DFT results

La₂CuSbS₅ (100) (space group Ima2, #46) (top layer half a layer of LaSbS, then 2 S) was studied in r2SCAN, where its computed surface gap equals 1.63 eV.